First-principles data

Within LDA, P substituting for Se (next to 1 Sb and 2 Y) in K2YSbSe4 (space group P2/m) (1 in 16) (remark: doubtful: it includes the strain energy of another functional's geometry) is found to have a substitution energy of 2.51 eV.